First-principles data

compound & symmetry & case & method & result \\
\hline
Nb6V4CrFe & C2/m & - & PET-OMat-S (machine-learned potential) & transverse speed of sound in a polycrystal 1.684 km/s; elastic Debye temperature 229.1 K \\
MgC2 & C2/m & - & DFT-r2SCAN & static permittivity 12.8 \\
HfNi2Si2 & I4/mmm & -1% uniaxial strain along [001] & PET-OMat-S (machine-learned potential) & volume 13.5 Å³ per atom \\
CsSnTeS2 & P1 & - & DFT-r2SCAN & transverse speed of sound in a polycrystal 1.195 km/s; elastic Debye temperature 119.4 K \\